Task: estimate the PBE+D3(BJ) result for CaCdH4O4 [P2/m, monoclinic].
Answer: Hill-averaged shear modulus GH 22.80 GPa and E_Hill 58.33 GPa

Task: estimate the MACE-MPA-0 (machine-learned potential) result for La2TaNbO8 [P2].
Answer: Hill-averaged shear modulus GH 54.73 GPa, E_Hill 144.2 GPa, highest Gamma-point phonon wavenumber of the calculated cell 744.6 1/cm, polycrystalline Poisson's ratio ν (Hill average) 0.317, longitudinal sound speed in the polycrystalline material 5.535 km s⁻¹ and polycrystalline shear wave velocity 2.864 km s⁻¹